Computed values

Crystal & System & Theory & Remark & Harmonic vibrational frequency of the guest's highest mode with the glass atoms frozen [cm⁻¹] & Rigid-host harmonic frequency ω of guest mode 2 (in descending order of frequency) [cm⁻¹] & 3rd highest harmonic frequency of the guest (host atoms fixed) [cm⁻¹] & Harmonic wavenumber ν̃ of the 4th highest guest mode in a rigid glass matrix [cm⁻¹] & Harmonic wavenumber ν̃ of the 5th highest guest mode in a rigid glass matrix [cm⁻¹] \\
\hline
low-density amorphous form of SiO2 & one N2 molecule, single-cell bottleneck in a ring containing 8 silicon and 8 oxygen atoms, center-to-nearest-atom distance 2.37 Å in the pristine glass, closest approach 2.64 Å between N and O, evaluated at the transition state & r2SCAN+rVV10 & the glass is a bond-switching model & 2490 & 260 & 230 & 150 & 120 \\